Computed values

We ran LDA on TiTe3 in P4/mmm and found that its mean atomic volume is 26.4 Å^3/atom.

When OsMnCsO6 in P312 is calculated with r2SCAN, the mean atomic volume is 16.6 Å^3/atom.

We ran LDA on In2Zn2S2Se3 in P-3m1 and found that its incompressibility is 54 GPa.

We ran HSE06 on V4S2Te3Se3 in Pm and found that its electronic density of states near the Fermi level (within about 0.4 eV) is 0.121 states/eV per atom, its degree of spin polarisation around E_F is 34.23 % and its highest spin moment of any atom is 1.377 μ_B.

We ran rSCAN on ordered Ga0.5Al0.5Se in I4/mcm (+0.5% biaxial strain in the (001) plane) and found that its theoretical direct band gap is 0.397 eV.

We ran r2SCAN on Pd6Se in R-3m (-1% uniaxial strain along [1-100]) and found that its length of lattice vector a is 4.410 angstrom, its c lattice constant is 18.99 angstrom, its density is 11.07 g/cc, its avg. NN distance r_NN is 2.629 angstrom, its shortest Pd–neighbor distance in the first coordination shell is 2.556 angstrom and its largest Pd–ligand distance in the first coordination shell is 3.203 angstrom.

When Ga2Co4FeMn in R3m (+1.2% biaxial strain in the (11-20) plane) is calculated with PBEsol, the electronic density of states near the Fermi level (within about 0.4 eV) is 0.591 states/eV per atom, the degree of spin polarisation around E_F is 25.78 %, the highest spin moment of any atom is 2.816 μ_B, the E_strain is 4.058 meV/atom and the mean in-plane stress σ_∥ (positive = tensile) is 4.656 GPa.

When CrTi2 in I4/mmm (-3% biaxial strain in the (001) plane) is calculated with PBEsol, the electronic density of states near the Fermi level (within about 0.2 eV) is 1.736 states/eV per atom, the average electron speed at the Fermi level is 2.454 10⁵ m/s, the E_strain is 21.16 meV/atom and the mean in-plane stress σ_∥ (positive = tensile) is -7.723 GPa.

We ran r2SCAN on Ga2CuTa in P4/mmm and found that its incompressibility is 160 GPa.

As measured, unstrained FeNi3 (Cu3Au type, Pm-3m) has a saturation moment per atom of 1.2 μB (0 K, ordered state). When L12 FeNi3 (+3% biaxial strain in the (111) plane) is calculated with PBEsol+SOC, the magnetic moment per atom is 1.19 μ_B/atom.

When C6H3F3 in C2/c (at 6 GPa) is calculated with LDA (remark: doubtful), the orientationally averaged effective hole mass (harmonic average) is 3.717 m0.

When Al4Ga2InN7 in R3m is calculated with r²SCAN-L, the orientationally averaged effective hole mass (harmonic average) is 0.788 m0.

When NiCoAl3 in P3m1 (on the lattice of Al3NiPt) is calculated with PBEsol, the incompressibility is 94 GPa.

When HfZrNi4Si4 in Cmmm is calculated with HSE03, the theoretical energy band gap is 0.00 eV.

When Al4W in I4/m is calculated with LDA, the electronic density of states near the Fermi level (within about 0.2 eV) is 0.505 states/eV per atom.

When Ga3InPAs2Sb in P1 is calculated with HSE06, the mean atomic volume is 24.8 Å^3/atom.